NaGdCoWO6 (space group P21) by r²SCAN → D(E) averaged from about 0.4 eV below to about 0.4 eV above EF 0.014 states/eV per atom, maximum spin magnetic moment on a single atom 6.920 μ_B
Ge2 Se2 Sn1 Te1 (space group #156), bismuth atom occupying a germanium lattice site (site 2 of 4), 1/12 substitution by HSE (remark: doubtful: it includes the strain energy of another functional's geometry) → substitution energy E_sub 0.47 eV
Bi1 In1 Pt5 (space group #123), neutral vacant platinum site (12-fold site), pure-element reservoirs, 28-atom supercell by DFT-LDA (remark: doubtful: it includes the strain energy of another functional's geometry) → E_f 0.99 eV
B6 Ba1(311) slab (space group #221), slab thickness = 6.4 Å by GGA-PBEsol → work function Φ 3.52 eV [lab value: B6 Ba1 (Pm-3m): work function 3.45 eV (Richardson constant 16 A/cm2K2)]
ordered Al3.5In0.5BN2As3 (space group #6) by GGA-PBEsol → avg. NN distance (In) 2.559 Å, avg. NN distance (Al) 2.073 Å
Sr2BiI, (11-20) film, about 10 Å thick (on the ordered crystal's own axes), with P for the outermost Bi by GGA-PBEsol → average nearest-neighbour interatomic distance 3.031 Å, thickness between the outermost atoms 6.950 Å, separation between a replacement atom and the closest atom in the rest of the thin film 2.857 Å
As1 Hg1 P1(11-20) slab (space group #156), slab thickness = 7.0 Å by HISS → calculated Eg 0.45 eV
Ir3 La2 Pd1 Si4 (space group #115), neutral vacant lanthanum site, 30 atoms/cell by GGA-PBEsol → D(E) averaged from about 0.4 eV below to about 0.4 eV above EF 0.603 states/eV per atom